DFT results

[PBEsol on rescaled r2SCAN geometries] Cu (copper) (Fm-3m), Mg-F complex formed by replacing two Cu atoms with one Mg and one F, 108 atoms in the defect-free supercell (remark: not checked against measurements; only an order of magnitude, with no vibrational entropy): base-10 logarithm of the mass-action constant for pair formation at 100 °C (dilute solution, concentrations per host atom) = 9.2, base-10 logarithm of the mass-action constant for pair formation at 400 °C (dilute solution, concentrations per host atom) = 4.9